At the one-shot HSE06 on r²SCAN+rVV10 orbitals and geometries level, a free-standing (010) film of 6 cation layers cut from polar orthorhombic (Pca21) ZrO2 (polar axis c, 2×1 cell, bare, doped with 1 Al for Zr and 1 interstitial H per 54 Å² cell, dopants in the middle layers) (remark: not checked against measurements) shows a solution energy (corundum and H<sub>2</sub>O consumed, monoclinic ZrO<sub>2</sub> formed) of 0.567 eV per Al.

According to one-shot HSE06 on r²SCAN+rVV10 orbitals and geometries, a free-standing (-111) film of 6 cation layers cut from monoclinic (P21/c) HfO2 (with 2 H2O taken up on each face, doped with 1 Al for Hf and 1 interstitial H per 44 Å² cell, dopants in the second cation layer) (remark: not checked against measurements) has a solution energy (corundum and H<sub>2</sub>O consumed, monoclinic HfO<sub>2</sub> formed) of 1.125 eV per Al.